First-principles data

LaCu4In (Cmmm, #65) was studied in r2SCAN+SOC, where its cell volume per atom equals 17 A^3/atom.
Within PBEsol+SOC, Fe3N (P6322) is found to have a magnetization M of 1.5 Bohr magnetons per atom. Experiment gives it a saturation moment per atom of 1.51 μB (average per Fe atom).